Simulation summary

formula & case & theory & remark & Bader charge of the S atom (in the top atomic layer (a covered site)) [e] \\
\hline
H-terminated GaN(000-1) & neutral S atom on N's site, H on three top atoms in four, 1.05 nm² cell & r²SCAN+rVV10 & includes a rearrangement of the surface; its electronic state is in doubt; the polar slab has an unscreened field & -1.00 \\